Relaxed structures from a DFT study of a C vacancy near the interface of SiO2 on the polar faces of 4H-SiC (model 3)

They can include metastable forms and reference structures, such as a clean host or a free molecule. Learned potentials proposed many of the starting structures, and made any amorphous part.

A periodic cell (C181H16O124Si238, charge +1, net moment 1 μB), relaxed in HSE06:
559
Lattice="10.6704 11.089 0 -11.524 11.089 0 -0.2774 0.1456 26.3739" pbc="T T T"
C 4.119 4.486 0.622
C 3.281 7.471 0.604
C 3.699 15.583 0.606
C 2.849 18.576 0.593
C -0.963 3.008 0.745
C -5.587 9.648 0.684
C 5.512 9.631 0.7
C -0.383 11.137 0.749
C -3.485 11.875 0.669
C 7.608 11.87 0.688
C -6.494 12.611 0.711
C 4.607 12.607 0.709
C 1.536 13.266 0.748
C -1.388 14.097 0.728
C -4.39 14.847 0.686
C 6.714 14.85 0.682
C 0.732 16.308 0.748
C 1.958 2.179 0.762
C 1.162 5.216 0.77
C -1.794 5.962 0.805
C -4.78 6.709 0.766
C 6.313 6.701 0.779
C 0.34 8.165 0.802
C -2.58 8.973 0.819
C 8.516 8.976 0.82
C -8.685 10.411 0.84
C 2.417 10.404 0.838
C -11.484 11.14 0.762
C -2.224 17.055 0.792
C -0.09 19.26 0.799
Si -7.81 13.833 1.248
Si 3.292 13.837 1.236
Si -2.245 4.239 1.33
Si 2.874 5.733 1.287
Si -6.083 7.941 1.301
Si 5.013 7.928 1.322
Si -6.91 10.882 1.288
Si 4.191 10.876 1.289
Si -1.746 12.348 1.272
Si 9.347 12.349 1.287
Si -4.783 13.109 1.308
Si 6.314 13.113 1.316
Si 0.307 14.582 1.335
Si -2.671 15.327 1.314
Si -5.676 16.062 1.309
Si 5.425 16.068 1.304
Si 2.443 16.829 1.265
Si -3.492 18.291 1.349
Si 0.73 3.493 1.353
Si -0.1 6.451 1.381
Si -3.063 7.2 1.354
Si 2.035 8.652 1.38
Si -0.863 9.441 1.41
Si -3.916 10.179 1.363
Si 7.179 10.176 1.378
Si -0.528 17.543 1.369
Si 1.605 19.747 1.379
Si -1.292 20.532 1.415
Si -9.897 11.63 1.633
Si 1.204 11.628 1.622
C 0.751 3.495 3.245
C -2.239 4.232 3.224
C 2.899 5.724 3.207
C -3.076 7.211 3.237
C -6.085 7.939 3.199
C 5.013 7.924 3.227
C -3.925 10.156 3.236
C -6.928 10.884 3.203
C 4.173 10.878 3.205
C -1.787 12.358 3.197
C 9.306 12.361 3.211
C -4.789 13.1 3.198
C 6.304 13.106 3.205
C -7.8 13.845 3.175
C 3.301 13.845 3.165
C 0.328 14.582 3.226
C -2.659 15.318 3.209
C -5.655 16.057 3.203
C 5.436 16.066 3.195
C 2.462 16.817 3.178
C -3.503 18.302 3.234
C -0.09 6.455 3.264
C 2.046 8.659 3.269
C -0.914 9.421 3.287
C 7.17 10.156 3.25
C -0.521 17.546 3.253
C 1.615 19.753 3.266
C -1.344 20.511 3.293
C -9.906 11.629 3.424
C 1.193 11.626 3.413
Si 2.461 3.996 3.838
Si -3.519 5.471 3.839
Si -4.371 8.427 3.845
Si -5.219 11.374 3.838
Si 5.877 11.383 3.85
Si -3.076 13.59 3.825
Si 8.014 13.595 3.841
Si -6.081 14.33 3.805
Si 5.013 14.342 3.818
Si 2.039 15.087 3.823
Si -0.947 15.821 3.849
Si -3.933 16.558 3.817
Si 4.16 17.302 3.828
Si 0.312 1.79 3.914
Si -0.53 4.733 3.867
Si 4.604 6.193 3.859
Si 1.618 6.94 3.881
Si -1.367 7.692 3.882
Si 6.727 8.427 3.854
Si -7.352 9.165 3.861
Si 3.746 9.161 3.869
Si 0.773 9.881 3.946
Si -2.213 10.646 3.867
Si 8.882 10.649 3.878
Si -8.176 12.133 3.892
Si 2.922 12.132 3.885
Si -0.109 12.878 3.9
Si 1.188 18.03 3.868
Si -1.794 18.782 3.88
Si 0.344 20.972 3.95
C 2.467 3.998 5.743
C -3.517 5.472 5.734
C -4.373 8.422 5.738
C 6.724 8.421 5.749
C -5.219 11.366 5.729
C 5.876 11.378 5.744
C -3.079 13.595 5.725
C 8.012 13.598 5.739
C -6.072 14.312 5.71
C 5.019 14.342 5.718
C 2.044 15.086 5.727
C -0.931 15.825 5.741
C -3.905 16.559 5.715
C 4.162 17.305 5.725
C 0.322 1.788 5.793
C -0.522 4.738 5.761
C 4.635 6.17 5.802
C 1.627 6.945 5.774
C -1.371 7.692 5.772
C -7.357 9.172 5.755
C 3.746 9.158 5.766
C 0.766 9.897 5.819
C -2.224 10.642 5.759
C 8.869 10.645 5.77
C -8.19 12.138 5.781
C 2.907 12.128 5.771
C -0.1 12.874 5.78
C 1.188 18.04 5.761
C -1.804 18.781 5.775
C 0.335 20.99 5.824
Si -4.789 13.082 6.324
Si 6.298 13.11 6.349
Si -2.626 15.323 6.329
Si -5.562 15.992 6.325
Si 5.44 16.071 6.346
Si 0.758 3.513 6.389
Si -2.233 4.241 6.357
Si 2.896 5.71 6.388
Si -0.09 6.463 6.391
Si -3.086 7.196 6.364
Si -6.081 7.934 6.366
Si 5.024 7.927 6.378
Si 2.043 8.667 6.415
Si -0.95 9.412 6.409
Si -3.935 10.138 6.362
Si 7.158 10.147 6.371
Si -6.923 10.89 6.378
Si 4.175 10.889 6.383
Si -9.911 11.644 6.405
Si 1.189 11.639 6.401
Si -1.802 12.366 6.371
Si 9.286 12.373 6.385
Si -7.777 13.868 6.367
Si 3.32 13.86 6.365
Si 0.344 14.599 6.375
Si 2.464 16.808 6.369
Si -0.516 17.552 6.381
Si -3.515 18.285 6.359
Si 1.616 19.757 6.408
Si -1.38 20.503 6.412
C -2.226 4.249 8.238
C -3.086 7.204 8.247
C -3.942 10.14 8.248
C -1.806 12.369 8.246
C -4.809 13.093 8.202
C 6.293 13.107 8.231
C 3.307 13.863 8.246
C -2.628 15.343 8.207
C 5.434 16.076 8.231
C -3.553 18.253 8.247
C 0.762 3.52 8.279
C 2.863 5.747 8.275
C -0.096 6.481 8.281
C -6.09 7.937 8.254
C 4.986 7.939 8.265
C 2.026 8.684 8.304
C -0.956 9.422 8.299
C 7.151 10.136 8.26
C -6.937 10.9 8.258
C 4.158 10.893 8.265
C 1.177 11.647 8.294
C -9.913 11.655 8.298
C 9.288 12.369 8.26
C -7.756 13.91 8.253
C 0.339 14.604 8.264
C 2.454 16.816 8.259
C -0.522 17.567 8.27
C 1.606 19.767 8.295
C -1.389 20.501 8.302
Si -4.339 14.823 8.718
Si -3.944 3.755 8.832
Si -3.507 11.865 8.849
Si 2.041 2.299 8.927
Si -0.955 3.004 8.877
Si 1.157 5.245 8.926
Si -1.805 5.982 8.88
Si -4.792 6.715 8.862
Si 6.262 6.779 8.93
Si 3.282 7.458 8.939
Si 0.32 8.203 8.95
Si -2.656 8.915 8.916
Si 8.428 8.913 8.925
Si -5.654 9.66 8.877
Si 5.44 9.674 8.894
Si -8.64 10.405 8.913
Si 2.452 10.41 8.92
Si -0.535 11.147 8.926
Si 10.558 11.15 8.932
Si 7.579 11.873 8.862
Si -6.522 12.63 8.865
Si 4.575 12.63 8.87
Si 1.615 13.374 8.915
Si -1.367 14.084 8.862
Si 3.724 15.58 8.883
Si 0.753 16.331 8.905
Si -2.223 17.068 8.872
Si 2.878 18.53 8.917
Si -0.098 19.286 8.943
Si 4.069 4.537 8.97
C -4.402 14.881 10.602
C -3.941 3.759 10.693
C -4.786 6.721 10.736
C -3.53 11.87 10.713
C 7.57 11.861 10.731
C -6.545 12.633 10.74
C -1.389 14.09 10.733
C -2.212 17.085 10.749
C -0.121 0.07 10.838
C 2.038 2.297 10.827
C -0.955 2.997 10.752
C 4.112 4.501 10.819
C 1.162 5.252 10.819
C -1.787 5.99 10.763
C 6.303 6.734 10.766
C 3.284 7.443 10.842
C -2.649 8.912 10.826
C -5.661 9.657 10.758
C 5.432 9.658 10.772
C -8.649 10.412 10.803
C 2.447 10.415 10.812
C -0.549 11.163 10.833
C 4.559 12.63 10.752
C 1.61 13.386 10.82
C 3.711 15.583 10.773
C 0.743 16.338 10.802
C 2.866 18.527 10.823
C -3.078 19.997 10.831
C 0.327 8.219 10.867
C -0.096 19.305 10.858
Si -4.818 13.126 11.236
Si -2.224 4.253 11.305
Si -5.23 4.991 11.295
Si 6.288 13.116 11.277
Si -2.659 15.351 11.267
Si -5.671 16.087 11.294
Si 0.728 3.524 11.415
Si -3.083 7.166 11.43
Si -6.08 7.924 11.38
Si 4.999 7.94 11.407
Si -3.951 10.147 11.373
Si 7.147 10.146 11.388
Si -6.933 10.896 11.38
Si 4.161 10.904 11.395
Si -9.925 11.652 11.435
Si 1.17 11.659 11.435
Si -1.867 12.391 11.414
Si 9.232 12.388 11.426
Si 0.302 14.615 11.4
Si -3.497 18.256 11.441
Si 2.842 5.723 11.505
Si -0.102 6.49 11.469
Si -9.052 8.703 11.485
Si 2.034 8.713 11.502
Si -0.959 9.449 11.512
Si -7.777 13.864 11.483
Si 3.326 13.877 11.465
Si 2.439 16.798 11.468
Si -0.516 17.575 11.456
Si -1.379 20.532 11.512
C -4.816 13.11 13.043
C -2.196 4.267 13.124
C -5.249 4.999 13.107
C 6.281 13.096 13.084
C -2.634 15.356 13.088
C -5.676 16.088 13.101
C -6.076 7.893 13.249
C -3.965 10.124 13.243
C 0.701 3.532 13.29
C 5.018 7.892 13.269
C 7.134 10.118 13.256
C -6.912 10.898 13.259
C 4.184 10.896 13.276
C -9.924 11.691 13.314
C 1.17 11.694 13.314
C -1.924 12.406 13.334
C 9.175 12.402 13.348
C 0.269 14.622 13.276
C 2.852 5.692 13.449
C -0.071 6.504 13.385
C -3.079 7.119 13.352
C -9.021 8.737 13.414
C 2.072 8.739 13.433
C -7.734 13.881 13.449
C 3.36 13.884 13.441
C 2.43 16.778 13.423
C -0.496 17.589 13.371
C -3.502 18.203 13.356
C -0.953 9.477 13.469
C -1.375 20.56 13.467
Si -5.204 11.443 13.741
Si 0.23 1.808 13.836
Si -2.824 2.669 13.849
Si -4.365 8.365 13.827
Si 6.735 8.362 13.837
Si 5.893 11.435 13.771
Si -0.199 12.901 13.828
Si -3.251 13.758 13.821
Si -0.594 4.775 13.888
Si -3.57 5.277 13.866
Si 4.626 6.148 13.863
Si -7.246 9.174 13.947
Si -8.17 12.121 13.914
Si 2.924 12.128 13.915
Si -5.879 14.401 13.866
Si 5.214 14.404 13.875
Si -1.028 15.862 13.867
Si -3.995 16.361 13.857
Si 4.199 17.24 13.851
Si 2.378 3.923 14.043
Si 1.637 7.017 14.048
Si -1.396 7.7 14.009
Si 3.848 9.177 13.969
Si -2.331 10.678 13.983
Si 8.772 10.672 13.991
Si 1.951 15.017 14.027
Si 1.22 18.101 14.025
Si -1.813 18.784 14.006
Si -10.295 10.006 14.059
Si 0.794 10.013 14.065
C -3.944 3.744 15.087
C -4.363 14.824 15.07
O 0.081 1.877 15.445
O -4.397 8.267 15.45
O -5.07 11.688 15.35
O 6.031 11.657 15.383
O -0.352 12.975 15.436
O -0.897 4.846 15.516
O -6.247 5.949 15.459
O 4.867 5.929 15.465
H -1.418 7.673 15.49
O 6.707 8.255 15.458
O -8.109 11.936 15.533
O 2.982 11.942 15.535
O -1.355 15.929 15.494
H -1.832 18.754 15.487
O -6.872 9.157 15.573
O 4.232 9.151 15.593
O -2.653 10.699 15.613
O 8.457 10.679 15.622
O 2.04 3.639 15.668
O 1.759 7.222 15.68
O -10.09 10.257 15.701
O 0.996 10.268 15.706
O 1.606 14.739 15.653
O 1.347 18.315 15.656
H -3.941 3.74 16.172
H -4.354 14.812 16.154
Si -4.001 11.128 16.426
Si 7.115 11.104 16.448
Si 1.001 2.655 16.514
Si 5.555 8.745 16.485
Si -5.554 8.757 16.47
Si 0.57 13.757 16.502
Si -9.134 11.265 16.589
Si 1.952 11.277 16.591
Si -0.588 4.895 17.102
Si 4.716 6.043 17.063
Si -1.03 15.993 17.08
Si 4.275 17.147 17.056
Si 1.862 6.768 17.233
O -4.816 9.975 17.241
Si 1.429 17.865 17.211
O 6.304 9.95 17.265
O -9.83 12.544 17.325
O 1.26 12.56 17.32
O -3.634 12.309 17.442
O 0.146 16.986 17.449
O -0.008 3.438 17.502
O 0.594 5.873 17.494
O 3.179 5.885 17.468
O -5.891 7.545 17.481
O 5.221 7.528 17.489
O 7.499 12.279 17.465
O -0.439 14.543 17.487
O 2.74 16.978 17.464
O -8.384 10.542 17.807
O 2.692 10.549 17.812
O -6.017 15.943 17.791
O 5.068 15.96 17.783
O -1.771 5.509 18.025
O -2.2 16.597 18.025
O 1.829 7.848 18.433
O 1.395 18.943 18.412
Si -3.921 12.752 18.947
Si 7.181 12.758 18.953
O -4.474 14.268 19.011
O 6.601 14.263 18.969
Si -5.786 15.192 19.203
Si 5.295 15.189 19.183
Si -1.471 6.278 19.45
O -0.583 7.65 19.436
Si -8.506 10.536 19.422
Si 2.569 10.544 19.427
Si -1.903 17.375 19.446
O -1.006 18.741 19.427
O -7.042 14.268 19.634
O 4.039 14.264 19.611
Si 0.914 8.22 19.732
O -4.998 11.773 19.67
O 6.114 11.773 19.681
Si 0.491 19.313 19.718
O -9.927 9.832 19.836
O 1.155 9.83 19.844
O -2.521 12.65 19.752
O 8.569 12.714 19.785
O -7.254 9.618 19.906
O 3.826 9.635 19.915
O -2.92 6.69 20.011
O -3.353 17.807 19.985
O -8.444 12.031 20.059
O 2.625 12.04 20.059
O -5.103 5.209 20.321
O -5.523 16.318 20.326
O -0.685 5.177 20.355
O -1.136 16.284 20.379
O -5.222 7.855 20.525
O 5.865 7.881 20.495
Si 3.417 13.279 20.749
Si -4.321 6.541 20.787
Si -7.665 13.272 20.761
Si -4.75 17.665 20.768
Si -6.314 8.937 21.033
Si 4.772 8.947 21.031
O 1.365 7.626 21.181
O 0.941 18.718 21.168
Si -5.235 11.691 21.282
Si 5.853 11.698 21.289
Si -2.445 12.726 21.358
Si 8.622 12.793 21.392
O -5.501 10.161 21.732
O 5.582 10.169 21.74
O -6.484 12.632 21.667
O 4.597 12.637 21.653
O 2.503 14.159 21.742
O -1.682 3.199 21.833
Si -0.735 4.5 21.819
O -8.586 14.141 21.757
O -2.03 14.206 21.786
Si -1.165 15.557 21.82
O 3.815 8.141 22.043
O -7.285 8.157 22.049
O -1.403 11.671 21.985
O 9.69 11.765 22.019
O -3.905 12.318 21.956
O 7.171 12.338 21.977
O 2.803 5.7 22.099
O 2.386 16.808 22.099
Si 2.48 7.276 22.303
O -4.406 17.504 22.344
Si 2.049 18.381 22.299
O 0.704 4.14 22.425
O -3.983 6.342 22.362
O 0.285 15.263 22.437
Si 2.302 4.253 22.621
Si 1.885 15.361 22.618
O -1.433 5.575 22.782
O -1.931 16.541 22.82
O -2.296 9.57 23.277
O 8.744 9.662 23.282
Si -2.84 5.959 23.427
Si -1.581 11.014 23.441
Si -3.292 17.093 23.427
Si 9.498 11.084 23.461
O 2.044 7.58 23.872
O 1.6 18.7 23.862
O -0.115 11.035 24.118
O -11.227 11.051 24.131
O 2.693 4.186 24.209
O 2.299 15.284 24.199
O -2.49 7.229 24.342
O -2.808 18.378 24.262
Si -3.027 8.717 24.439
Si -3.436 19.826 24.433
O -3.287 4.834 24.47
O -4.635 8.671 24.526
O -2.508 11.855 24.45
O 8.598 11.941 24.485
O -3.869 16.093 24.528
O 6.486 8.588 24.565
O -6.281 15.125 24.645
O 4.87 15.257 24.615
O -7.132 9.123 24.7
O 3.992 9.073 24.707
O 5.981 11.062 24.691
O -5.171 11.151 24.691
O 6.647 13.481 24.692
O -4.285 13.556 24.667
O 4.095 6.369 24.781
O 3.651 17.505 24.771
Si 3.906 4.789 25.121
Si -7.924 7.742 25.054
Si 3.191 7.7 25.063
Si 3.497 15.922 25.108
Si 5.409 9.639 25.22
Si -5.714 9.703 25.2
Si -3.924 12.089 25.187
Si 7.16 12.066 25.211
Si -4.78 14.966 25.208
Si 6.336 14.952 25.199
Si -10.701 11.488 25.581
Si 0.406 11.478 25.569
O 1.367 1.967 25.739
O 0.948 13.047 25.724
O -2.526 9.39 25.811
O 8.569 9.412 25.814
O 1.752 10.545 25.805
O -9.356 10.554 25.809
H -1.203 3.178 26.022
H 0.84 5.356 26.046
H -5.039 6.859 26.045
H -6.771 12.741 25.987
H 4.34 12.732 25.985
H -1.629 14.264 26.005
H 0.399 16.448 26.025
H -2.039 6.127 26.09
H 6.05 6.85 26.058
H 0.062 8.318 26.079
H -2.472 17.225 26.077
H -0.368 19.422 26.077
